Task: estimate the r2SCAN result for the Ti vacancy on Si-terminated C49 TiSi2(021) (ideal cut) (remark: this method missed its lab check on pure metals' adatoms; its lowest form is Si vacancy plus Ti vacancy plus Si adatom; a lower path may exist; another, rearranged cut of this plane is lower; this ideal face wouldn't be stable in equilibrium).
Answer: migration energy perpendicular to [100] referenced to the lowest metastable state on the path 2.55 eV and saddle-point energy for hopping across [100], referenced to the unreconstructed defect 2.55 eV

Task: estimate the r2SCAN result for an O atom (bonded to 1 In and 2 Ga; 1.71 Å from the defect) at an O vacancy (charge +2; the missing O was bonded to 3 In and 1 Ga; nearest metals Ga at 1.6 Å, In at 2.1 Å, In at 2.5 Å, In at 2.8 Å and In at 3.3 Å) in amorphous oxide with a metal composition of In:Ga:Zn = 4:1:1 (remark: not checked against measurements; a learned potential made the glass; without the cell's charged background, about 0.2 eV higher per unit of positive charge; with the core hole its sign may differ).
Answer: O 1s binding energy shift in the initial-state approximation, relative to the O mean in the pristine film 0.45 eV and initial-state chemical shift of the O 1s XPS binding energy from the same atom's defect-free value 0.30 eV

Q: What does PBEsol give for D011 Al3Ni (after r2SCAN structural relaxation, unit cell with c < a < b)?
A: The Fermi velocity averaged over the Fermi surface is 7.32 ×10⁵ m/s.

Task: estimate the r2SCAN result for a Ga atom (bonded to 4 O; 3.47 Å from the defect) at an O vacancy holding one H (charge +1; as H on metal; the missing O was bonded to 3 In; nearest metals In at 1.9 Å, In at 2.2 Å, In at 2.3 Å, Ga at 2.9 Å and Ga at 3.5 Å) in InGaZnO4 quenched into the amorphous state at 3 K ps⁻¹ (remark: such values missed their lab check; a learned potential made the glass).
Answer: gallium-71 quadrupolar coupling C_Q 11.0 MHz and asymmetry parameter η of the electric field gradient tensor 0.47

Task: estimate the ωB97M-V//r2SCAN+rVV10 result for an inhibitor layer of (dimethylamino)trimethylsilane (bound by SiMe3(NMe2) → SiMe3(NMe2)*) on amorphous Al2O3 bearing 7.2 fluorine atoms per square nanometer (in-plane cell area 1.11 nm²) (remark: r2SCAN+rVV10 missed its lab check on layers' densities and losses; one more molecule would fit; one patch of a glass that a learned potential made; the slab has a lower form).
Answer: saturation density of molecules, until sites are exhausted or further molecules bind over 0.5 eV more weakly than the first 0.9 molecules per nm²

Task: estimate the r2SCAN result for Ag at the Cu(111)/α-Al2O3(0001) coincidence interface with Al-terminated α-Al2O3 (solute on an Cu site, 1.7 Å from the interface, 0.72 nm²/solute, 13:4 matched surface cells, rotated 13.9°, Al2O3 strained by -4.2%/-4.2%) (remark: not checked against measurements; an idealized interface, with no sites tried inside the Al2O3; the cell's two interfaces act on each other across the thin layer).
Answer: solute binding energy relative to a substitutional site in bulk Cu, negative if bound 0.01 eV

Q: What does PBEsol give for perovskite BaTiO3 with 1 Ti replaced by Zr in a supercell of 8 formula units (space group R3m, zero stress, pseudocubic axes with a ≤ b ≤ c) (remark: not checked against measurements; includes local shifts around the defects)?
A: The average Ti polar off-centering along a is 0.106 Å, the average polar displacement of Ti along b is 0.106 Å and the c component of the average Ti polar displacement is 0.106 Å.

Task: estimate the r2SCAN+rVV10 result for Zn0.67Mg0.33O in the flat-layer P6_3/mmc-type hexagonal structure (planarity imposed), cation sites 2.08% occupied by Ge and 2.08% vacant for charge neutrality (unstressed, disorder represented by a single Zn30Mg16GeO48 quasirandom cell).
Answer: average Bader charge of Zn 1.30 e, average Bader charge of Mg 1.74 e, average Bader charge of Ge 2.46 e and average Bader charge of O -1.45 e

Q: What does harmonic transition-state theory on RPBE//rev-vdW-DF2 give for Al(N(CH3)3)* → Al* + N(CH3)3* on the W(110) surface (remark: the barrier may be too low, as DFT didn't follow the whole path)?
A: The log10 k_fwd (s⁻¹) at 200 °C is 1.5, the log10 k_fwd (s⁻¹) at 300 °C is 3.6, the log10 k_fwd (s⁻¹) at 400 °C is 5.0 and the log₁₀(k_−1/s⁻¹), reverse step, per site with θ = 1 for each reacting adsorbate, T = 300 °C is 10.7.

Task: estimate the r2SCAN+rVV10 result for Fe adatom on pristine freestanding monolayer h-BN (at the saddle point for penetration through the sheet).
Answer: deformation energy of the sheet 10.51 eV

Q: What does HSE06 (partly with r2SCAN force constants) + T-matrix and Boltzmann transport give for the point defect As_Mg in MgO [Fm-3m] (defect charge +3, conc. 1E20 cm-3, temp. 300 K, relaxation-time approx., w/o free-carrier scattering) (remark: the same calculation in r2SCAN missed its lab check on dopants that give free carriers; the defect's scattering is probably a little low)?
A: The cut-off frequency below which phonon modes account for 50% of the lattice heat conduction is 5.5 THz and the MFP below which phonons contribute 50% of the lattice thermal conductivity is 32 nm.

Task: estimate the r2SCAN result for wurtzite Al0.75Sc0.25N with Hf on 12.5% of the cation sites and compensating vacancies on 4.17% of the cation sites (stress-free, one quasi-random Al28Sc12Hf6N48 cell).
Answer: κ⊥ (static, perpendicular to c, fixed strain) 9.95 and ε33^S (static) 17.25